Computed values

crystal & system & method & Bader charge of the reacting Ti atom at the transition state [e] & Bader charge of the reacting N atom at the transition state [e] & Bader charge of the reacting Mo atom at the transition state [e] & Bader charge of the reacting Cl atom at the transition state [e] \\
\hline
bare TiN(100) surface & reaction MoCl5 → MoCl4* + Cl* at a full inhibitor layer of phenol (bound by phenol → C6H5O* + ½ H2; 5.6 per nm²), less one molecule per cell,, cell footprint 1.78 nm² & r²SCAN+rVV10 & 1.75 & -1.69 & 1.41 & -0.62 \\